Simulation summary

Task: estimate the PBEsol result for Zr2PdSi2 in Immm (+3% uniaxial strain along [010], other dimensions held).
Answer: density of states within about 0.2 eV of the Fermi level 0.643 states/eV per atom, energy relative to the unstrained cell 12.18 meV/atom and uniaxial stress, positive in tension 7.566 GPa

Task: estimate the SCAN result for CuV<sub>9</sub> in Cmmm, no. 65.
Answer: density of states within about 0.2 eV of the Fermi level 1.376 states/eV per atom